First-principles data

Formula  Case  Theory  Remark  Result
defect complex of an oxygen vacancy and an added selenium atom near the a-SiO<sub>2</sub>/a-InGaZnO<sub>4</sub> heterointerface (model 2)  0.5 Å into the amorphous InGaZnO4 from interface 1  HSE06 hybrid DFT  one site in one model; includes a wider rearrangement of the stack; not checked against measurements  energy released on binding a free Se atom, with the defect in charge state +1 both before and after 2.98 eV; energy released on binding a free Se atom, with the defect in charge state 0 both before and after 4.33 eV
an O vacancy with added Se near the interface of amorphous Al2O3 on amorphous InGaZnO4  0.6 Å into the amorphous Al2O3 from interface 1  r2SCAN meta-GGA  one site in one model; a lower structure may be missing; includes a wider rearrangement of the stack; not checked against measurements  energy released on binding a free Se atom, with the defect in charge state +2 both before and after 0.22 eV; energy required to remove the Se atom to a free atom, with the Fermi level at the CBM of amorphous InGaZnO<sub>4</sub> 0.55 eV